DFT results

Task: estimate the r²SCAN result for the (0001) surface of Ba3SrTa2O9 [P-3m1] (ending in half a plane of Sr over Ba, from the bulk band edges).
Answer: ionization potential (IP) 2.79 eV

Task: estimate the r²SCAN+rVV10 with HSE06 band edges result for antisite aluminum on the yttrium sublattice (AlY) in Ba$_{2}$YAlSe$_{5}$ [P-1, #2] (in the growth regime where the defect forms most readily).
Answer: formation energy with the Fermi level at midgap 0.52 eV

Task: estimate the r²SCAN with HSE06 band edges result for C on P's site in Au3SnP7 [P21/m] (site 4f at 0.17 0.08 0.83).
Answer: acceptor ionization energy (0/−1) 0.02 eV and (0/−1) thermodynamic transition level below the conduction band edge 0.46 eV

Task: estimate the r²SCAN result for the (100) surface of EuDyCuS3 [Pnma] (ending in S over Dy and S).
Answer: workfunction 3.82 eV

Q: What does HSE give for substitutional zinc (ZnSi) in Si (remark: at or just beyond a band edge in HSE06)?
A: The (+1/0) thermodynamic transition level above the valence band edge is 0.01 eV and the donor ionization energy (+1/0) is 1.14 eV.

Q: What does HSE give for the complex formed by silicon-site carbon and silicon-site carbon (CSi–CSi) in β-Si$_{3}$N$_{4}$ (remark: shallow levels aren't counted)?
A: The highest stable q is 1 e.

Task: estimate the r²SCAN with HSE06 band edges result for antimony-site tin (SnSb) in CaCuSb [P6$_{3}$/mmc, #194].
Answer: acceptor ionization energy (0/−1) 0.01 eV and (0/−1) thermodynamic transition level below the conduction band edge 0.29 eV

Q: What does r²SCAN+rVV10 give for the (0001) face of RbGdSe$_{2}$ [R-3m, #166] (top layer half a plane of Rb, then Se)?
A: The outward relaxation of surface Rb atoms relative to the slab center is -0.31 angstrom.